{"formula": "Zr3AlC", "sg": "Cmcm", "case": "neutral Al-on-Zr antisite (14-fold site), 30-atom cell, from the pure elements", "xc": "DFT-PBEsol", "defect formation enthalpy ΔHf [eV]": 1.44}
{"formula": "mitrofanovite Pt3Te4", "sg": "R-3m", "case": "I substituting for Te (site 2 of 2), 1 in 16", "xc": "r2SCAN+D3(BJ)", "cell parameter a [Å]": 3.995, "c [Å]": 36.08, "⟨dNN⟩ (dopant site, 3-fold coordination) [Å]": 2.780, "per-atom volume change ΔV/V0 [%]": 0.707}